Computed values

[LAK with a full core hole on r²SCAN geometries] amorphous In-Ga-Zn oxide (In:Ga:Zn = 5:1:3), O atom (neighbours Zn at 1.96 Å (which has 4 O), In at 2.17 Å (6 O), In at 2.26 Å (6 O), In at 2.28 Å (6 O)), defect-free, quenched sample 1, 1 eV broadening, energy scale calibrated to ZnO's measured peak (remark: not checked against measurements; a learned potential made the glass): O K-edge absorption intensity at the top of peak 1 of 3 (as a cross section) = 1.35 Mb, O K-edge XAS peak cross-section (peak 2 of 3) = 0.61 Mb, peak absorption cross section σ_peak at the oxygen K edge (3rd peak out of 3) = 0.57 Mb
[RPBE] Cu_3 on TiN(111) whose next N layer is fully replaced by NH, lowest-energy structure found, unreacted with the surface (remark: the same calculation in r2SCAN+rVV10 missed its lab check; an idealized termination): energy per atom to break the cluster up completely into isolated adatoms on the surface = 0.56 eV, adatom detachment energy (one atom, final state an isolated adatom) = 0.97 eV, formation energy per metal atom (reference: bulk metal) = 1.46 eV, binding energy per atom relative to free atoms (positive = bound) = 1.58 eV
[a collision-limit estimate on r²SCAN-D4//PBE0-D3(BJ)] gas-phase reaction SnCl4(NH3) → SnCl4 + NH3 (remark: not checked against measurements): log10 k_∞ (s⁻¹), upper bound, 200 °C = 9.7, log10 k_∞ (s⁻¹), upper bound, 300 °C = 11.0, log10 k_∞ (s⁻¹), upper bound, 400 °C = 11.8
[PBE0-D3(BJ)//ωB97X-D3(BJ)] the gas-phase dissociation MnCp(OH) → Mn(OH) + Cp (remark: not checked against measurements): bond dissociation energy D_0 = 3.18 eV
[r²SCAN] monoclinic HfZrO4 [Pc, #7], H–Y defect pair (H_i–Y_Hf), polar orthorhombic phase, Hf and Zr in alternate (001) planes, charge -2, C1 symmetry, local vibrational mode: the highest of 3: harmonic wavenumber ν̃ = 1488 cm-1, wavenumber ν̃ in the harmonic approximation for ²H on the defect's H site = 1065 cm-1
[r²SCAN] amorphous-phase InGaZnO4, Ga atom (bonded to 5 O; 3.83 Å from the defect) at an O vacancy (charge +2; the missing O was bonded to 1 In and 3 Zn; nearest metals Zn at 2.0 Å, Zn at 2.1 Å, In at 2.3 Å, Zn at 2.6 Å and In at 3.2 Å) (remark: not checked against measurements; a learned potential made the glass; without the cell's charged background, about 0.2 eV higher per unit of positive charge; with the core hole its sign may differ): Ga 1s XPS binding energy shift (initial-state approximation) referenced to the mean of all Ga sites in the defect-free film = 0.38 eV, Ga 1s binding energy shift in the initial-state approximation, relative to the same atom without the defect = 0.60 eV
[r²SCAN+rVV10//rev-vdW-DF2] the reaction Ru(dmbd)* + O* → Ru(CH3C(CH)C(CH2)CH3)* + OH* on Ru(10-15), dmbd: 2,3-dimethylbutadiene (remark: this method puts whole depositions too far uphill): reaction energy for separately adsorbed reactants and products = 0.31 eV
[RPBE + dilute-defect thermodynamics] tetragonal Al3V [I4/mmm, #139], D0_22 structure, 0.2 at.% excess Al (remark: the same calculation in r2SCAN missed its lab check on diffusion in compounds; a lower path may exist): Q_eff (E_f + E_m) for diffusion via V interstitials, ⊥ c, 300 °C = 6.83 eV
[rev-vdW-DF2] surface reaction AlH(ads) → Al(ads) + H(ads) on Al/Co-terminated CoAl(110) (remark: this method missed its lab check): barrier height from the adsorbed reactant to the transition state = 0.16 eV
[HISS] an O vacancy near the interface of amorphous SiO2 on amorphous InGaZnO4, 0.8 Å into the amorphous InGaZnO4 from interface 1, total charge 0, reaction: among the atoms of the O vacancy + H2, a step that breaks Ga-H, In-O, In-O, In-Si and O-H and forms Ga-H, In-O, In-O and Si-H (remark: one path at one site in one model; a more direct path may be much lower; not checked against measurements): activation energy of the forward reaction = 1.58 eV, reverse reaction barrier = 1.92 eV
[ωB97M-V//ωB97X-D3(BJ)] gaseous Nb(NMe2)2⁺, cation of: bis(dimethylamido)niobium: spin degeneracy of the electronic ground state = 3
[B2GP-PLYP-D3(BJ)//ωB97X-D3(BJ)] gas-phase dissociation i-C3F7OCH3 → i-C3F7 + OCH3, parent molecule: heptafluoroisopropyl methyl ether (remark: not checked against measurements): bond dissociation energy D_0 = 3.84 eV
[optB88-vdW//rev-vdW-DF2] monoclinic ZrF4 [P21/c, #14] (remark: not checked against measurements): Gibbs energy of formation, harmonic approximation, 200 °C, F2 pressure 1 bar, from solid Zr = -3.591 eV/atom, Gibbs energy of formation, harmonic approximation, 300 °C, F2 pressure 1 bar, from solid Zr = -3.524 eV/atom, Gibbs energy of formation, harmonic approximation, 400 °C, F2 pressure 1 bar, from solid Zr = -3.457 eV/atom
[RPBE on r²SCAN+rVV10 geometries] one Li adatom on unsupported graphene with a tri-vacancy (remark: not checked against measurements; leaving the opening costs more): activation energy for penetration of the sheet from the site where it lands = 0.49 eV
[optB88-vdW//rev-vdW-DF2] the reaction SiH2* → SiH* + H* on Co(0001) (remark: not checked against measurements): reaction energy for separately adsorbed reactants and products = -0.21 eV
[RPBE] P impurity at the Σ5 (210)[001] symmetric tilt grain boundary in face-centered cubic Rh, area per solute atom of 0.81 nm² (remark: the same calculation in r2SCAN missed its lab check): segregation energy at the most stable site, relative to a substitutional site in bulk Rh (negative = favorable segregation) = -1.84 eV
[r²SCAN+rVV10 with HSE06 band edges] rhombohedral Sb2Te3 [R-3m, #166], interstitial Si atom (Si_i) (remark: a further charge may be stable; a lower state may be missing; this method missed its lab check): highest stable charge state = 2 e, lower end of the stable charge-state range = 0.00 e
[RPBE//rev-vdW-DF2] Al(C2H5)3* + IrCl(CO)3* → Al(C2H5)3Cl* + Ir(CO)3* step on the (110) surface of IrAl with mixed Al/Ir termination (remark: a bond is so stretched that an adsorbate may be little more than its pieces; the barrier may be far too high, as the path may not begin at the reactant's lowest pose; no saddle was found on the path): barrier along the proposed path, relative to the separately adsorbed reactants = 0.68 eV
[transition-state theory on optB88-vdW//r²SCAN+rVV10] amorphous SiO2 with 4.1 OH per nm², reaction Ru(chd)(CO)3 → Ru(chd)(CO)2* + CO (Ru(chd)(CO)3 = tricarbonyl(1,3-cyclohexadiene)ruthenium) at a full inhibitor layer of bis(dimethylamino)dimethylsilane (bound by SiMe2(NMe2)2 + H* → SiC4H12N* + C2H7N; 2.1 per nm²), less one molecule per cell,, 1.45 nm² cell, gas at 10 Pa (remark: not checked against measurements; one patch of a glass that a learned potential made; the reference layer relaxed to a lower form; the slab has a lower form; with estimated vibrations): log10 of the site-normalized net reaction rate in s⁻¹ at 150 °C, with competing channels neglected = -7.9, log10 of the site-normalized net reaction rate in s⁻¹ at 250 °C, with competing channels neglected = -6.4, log10 of the site-normalized net reaction rate in s⁻¹ at 350 °C, with competing channels neglected = -5.4
[r²SCAN+rVV10] amorphous sp²-bonded BN, one He atom, at one cell's lowest site, centred 3.14 Å from the nearest atom of the undisturbed glass, closest contact He to B 3.14 Å (remark: not checked against measurements; the glass is a bond-switching model): insertion energy (from the gas phase, negative when bound) = -0.05 eV, E_sol(with ZPE) − E_sol(without ZPE) = 0.02 eV
[optB88-vdW//rev-vdW-DF2] Mo(C2H5)F4* dissociation to Mo(C2H4)F4* + H* at the (110) surface of molybdenum (remark: the same calculation in rev-vdW-DF2 missed its lab check): barrier height from the adsorbed reactant to the transition state = 0.59 eV
[harmonic transition-state theory on rev-vdW-DF2] the reaction C2H4* + O* → CH2CH* + OH* on Ir(211) (remark: this method missed its lab check on barriers): log10 of the forward rate constant in site⁻¹ s⁻¹ at 200 °C and unit coverages = -3.7, log10 of the forward rate constant in site⁻¹ s⁻¹ at 300 °C and unit coverages = -0.7, log10 of the forward rate constant in site⁻¹ s⁻¹ at 400 °C and unit coverages = 1.3, log10 of the backward rate constant in site⁻¹ s⁻¹ at 300 °C and unit coverages = -1.3
[LAK on r²SCAN geometries] InGaZnO4 (R3m) doped with germanium to 7.7×10²⁰ atoms/cm³ (6.25% of the zinc sites), layered Ga/Zn ordering, periodically repeated neutral impurities, r2SCAN lattice of the pure host crystal, spin-orbit coupling not included (remark: not checked against measurements): rms electron–impurity matrix element times supercell volume at momentum transfer 0.60 Å⁻¹, 1.09 eV from the band edge = 66 eV Å³
[r²SCAN] Lu-substituted GaN in the layered hexagonal phase, kept flat, with Lu at 16.7% cation-site occupancy, epitaxial constraint: wurtzite-phase (0001), biaxial strain +3%, single quasirandom configuration, Ga40Lu8N48 (remark: not checked against measurements): relative energy (wurtzite film = 0) = 321.5 meV per formula unit
[r²SCAN] single layer of SnS-type GeS, ε_xx = ε_yy = -1%, geometry optimized from a polar structure (remark: not checked against measurements): theoretical energy gap = 1.96 eV
[r²SCAN+rVV10//rev-vdW-DF2] elementary step Si3H8* → SiH3SiHSiH3* + H* on the Si termination of tetragonal MoSi2(112) at 12.1 nm⁻² O precoverage, A = 1.24 nm² (remark: the same calculation in rev-vdW-DF2 missed its lab check on clean surfaces' barriers; the surface itself rearranges; the layer has a lower arrangement that the search missed; may include a further rebuilding of the surface): barrier height from the adsorbed reactant to the transition state = 1.17 eV, E_TS − E(separately adsorbed products) = 1.76 eV
[ωB97M-V/SMD//B3LYP-D4] fifth transition state in the aqueous cleavage of the Si-O bond of Si(NHSiH3)2(OH)-OSiH3 (a cluster model of silicon oxynitride) by acid hydrolysis with H3O⁺, 3 further explicit waters, etchant at 1 mol/L, associative path; at this point: Si-O breaks: Wiberg bond index of the Si–O bond to the leaving group = 0.13, IAO charge on the central Si atom = 1.81 e, partial charge on the leaving oxygen from intrinsic atomic orbital analysis = -0.88 e
[r²SCAN+rVV10] otherwise H-passivated Si(001)-2×1 surface, reaction SiH2CH3* + H* → SiH2* + CH4(g) (elimination from an adsorbed fragment; the group's CH3 leaves with the other site's H) at neighbouring atoms of two dimers in one row (Ge-SiH2CH3 and Ge-H), surface supercell of 2.36 nm² (remark: not checked against measurements): ΔE‡ = 2.53 eV
[PBE0-D3(BJ)] gaseous Fe(dmp)3, dmp: 3-dimethylaminopropyl (remark: a ground state's spin is unsure): dipole moment of the molecule, μ = 2.86 D, highest occupied molecular orbital (HOMO) energy = -5.05 eV, theoretical frontier orbital energy gap = 4.74 eV, zero point energy = 1322.7 kJ mol⁻¹, standard-state entropy at 298 K = 673 J/(mol K), harmonic wavenumber of the strongest infrared band = 3006 cm-1
[PBEsol + defect scattering theory] Nb [Im-3m], Bi on Nb's site: residual resistivity per atomic percent in the dilute limit = 6.07 μΩ cm per at.%
[rev-vdW-DF2] CH3N(CH2)CH3* on Ni(111): Bader charge on the adsorbate (net) = -0.13 e, change in work function due to adsorption of one adsorbate per 0.85 nm² = -1.36 eV, ω_max of the adsorbate (harmonic) = 3027 cm-1
[ωB97X-D3(BJ)] reactant complex of the gas-phase ligand exchange Ni(acac)2 + BH3 → NiH(acac) + BH2OC(CH3)(CHC(CH3)(O)), triplet; acac: acetylacetonate (remark: a ground state's spin is unsure): entropy relative to the separated reactants at 298 K and 1 bar = -160.9 J/(mol K)